Computed values

## amorphous In-Ga-Zn oxide (In:Ga:Zn = 2:3:1), Ga atom (bonded to 4 O at 1.81 to 1.89 Å) (the 3rd highest in coupling of 3 such), defect-free, quenched sample 4
HSE06 on r²SCAN geometries results
remark: such values missed their lab check; a learned potential made the glass
⁷¹Ga C_Q: -22.1 MHz

## clean Ru(0001), band of the symmetric Ru-O stretch of O bonded to C and two Ru (mixed with the skeletal bend at Ru bonded to O and 9 Ru; one mode per cell) at the reacting site after the step OMe* → H2C=O* + H* (earlier: OMe is adsorbed alone), lateral cell size 1.0 nm²
rev-vdW-DF2 results
remark: the product may have lower forms
average interatomic distance in the bonds that stretch: 2.138 angstrom

## gas-phase ligand exchange between InH(CH3)2 and SiH4 to form InH2(CH3) and SiH3CH3
PBE0-D3(BJ)//ωB97X-D3(BJ) results
remark: not checked against measurements
enthalpy change from reactants to products at 298 K: -22.0 kJ mol⁻¹

## h-BN [P63/mmc, hexagonal], N monovacancy, N↑ − N↓ equivalent to 0 μB at q = +1 and 1 μB at q = 0
HISS results
ΔQ (+1/0): 2.00 amu^½ Å
largest shift in atomic position between the relaxed +1 and 0 charge states: 0.33 angstrom

## cubic Y2O3, complex formed by Y-site Hf and O-site F, charge state 0, at the Y site coordinated by 6 O at 2.25–2.33 Å
r2SCAN meta-GGA results
remark: such values missed their lab check
ΔE_B(O 1s) w.r.t. perfect bulk (initial-state approx., 1 atom, 2.4 Å from defect center): 0.35 eV
initial-state O 1s ΔBE referenced to the defect-free host (1 atom, distance to defect center 2.9 Å, algebraic minimum over 2 nonequivalent sites at that distance): -0.25 eV
O 1s BE shift vs. defect-free bulk in the initial-state approximation (single atom 2.9 Å from the defect centre, higher-valued of 2 environments at this distance): 0.43 eV
initial-state O 1s ΔBE referenced to the defect-free host (1 atom, distance to defect center 3.1 Å, algebraic minimum over 2 nonequivalent sites at that distance): -0.14 eV
O 1s BE shift vs. defect-free bulk in the initial-state approximation (single atom 3.1 Å from the defect centre, higher-valued of 2 environments at this distance): 0.29 eV
ΔE_B(O 1s) w.r.t. perfect bulk (initial-state approx., 1 atom, 3.6 Å from defect center): 0.41 eV

## α-cristobalite SiO2(101) with 4.9 single silanols per nm², reaction Ge-O-H* + ZnEt2 → Ge-O-ZnEt* + C2H6 (next cycle's ligand exchange; following O-H* + GeCl4 → O-GeCl3* + HCl and then O-GeCl3* + H2O → O-GeCl2(OH)* + HCl and then O-GeCl2(OH)* + H2O → O-GeCl(OH)2* + HCl and then O-GeCl(OH)2* + H2O → O-Ge(OH)3* + HCl; the grafted Ge is bonded to one O of the surface), 1.63 nm² cell
RPBE//r²SCAN+rVV10 results
remark: r2SCAN+rVV10 missed its lab check on barriers; other bonds change too
reverse energy barrier from the product state before desorption: 1.88 eV

## amorphous Ga-Zn-O with Ga:Zn = 1:5, Zn atom (bonded to 4 O; 2.61 Å from the defect) at interstitial H (charge +1; as a hydroxyl; nearest metals Ga at 2.5 Å, Zn at 2.6 Å, Zn at 2.9 Å, Zn at 2.9 Å and Zn at 3.0 Å)
r2SCAN meta-GGA results
remark: not checked against measurements; a learned potential made the glass; without the cell's charged background, about 0.2 eV higher per unit of positive charge; with the core hole its sign may differ
initial-state contribution to the Zn 1s binding energy shift from the average over Zn atoms in the defect-free film: 0.49 eV
initial-state Zn 1s core-level shift (CLS) from the same atom's binding energy in the pristine structure: 0.26 eV

## aqueous oxidation of the Ge-Si bond in Ge(SiH3)2(OH)-SiH3, a cluster model of SiGe, by peracetic acid with HF, +3 explicit H2O, [preassociated etchant] = 1 M, one-step oxidation
r²SCAN-D4/SMD//B3LYP-D4 results
remark: this method missed its lab check
ΔG of the reactant complex vs. separated reactants (25 °C): 13.0 kJ mol⁻¹
G_TS − G_reactants (separated reactants) for forming Ge-O and Si-O, breaking Ge-Si and O-O and transferring H, at 25 °C: 46.9 kJ mol⁻¹
relative Gibbs energy of the post-reaction complex (25 °C, separated reactants as zero): -419.6 kJ mol⁻¹

## CuAu-I ordered InGaAs2 [P-4m2], S on As's site next to interstitial H, In and Ga in alternate (001) planes (the real alloy is mostly random), charge 0, Cs symmetry, local vibrational mode: the 3rd highest of 5, a bend or wag of H across its bond to Ga
PBEsol at r²SCAN's lattice results
harmonic wavenumber for a supercell of 64 lattice sites with single-k-point sampling: 654 cm-1

## substrate-free Hf0.5Zr0.5O2 film with a thickness of 6 cation layers, cut parallel to the (001) plane of the polar Pca21 crystal, polar axis c, Hf and Zr in alternate planes, with 1 × (O²⁻ added on the positive face and O²⁻ taken off on the negative face) per 26 Å² cell, faces named by its polarization as cut
LDA on r²SCAN+rVV10 geometries results
remark: not checked against measurements; the film left that phase as it relaxed, and what it became depends on the search; rough, as the bare film leaves this phase
ΔE per added surface charge pair vs. the bare slab (ΔE < 0 is favorable): 0.000 eV

## amorphous In-Ga-Zn oxide (In:Ga:Zn = 2:1:2), O atom (bonded to 3 In and 1 Zn; 3.60 Å from the defect) at two interstitial H from a split H2 (charge 0; as one H on metal and a hydroxyl; the metals nearest to either H are Zn at 1.6 Å, In at 2.7 Å, In at 2.8 Å, Zn at 2.8 Å and In at 3.1 Å)
r2SCAN meta-GGA results
remark: not checked against measurements; a learned potential made the glass; with the core hole its sign may differ
initial-state contribution to the O 1s binding energy shift from the average over O atoms in the defect-free film: 0.23 eV
initial-state O 1s core-level shift (CLS) from the same atom's binding energy in the pristine structure: 0.48 eV

## surface-bound AlH(CH3) on aluminum-terminated Ni2Al3(10-11)
optB88-vdW//rev-vdW-DF2 results
remark: the same calculation in rev-vdW-DF2 missed its lab check
formation energy using bulk aluminum and the gas-phase CH4 molecule as references: -0.47 eV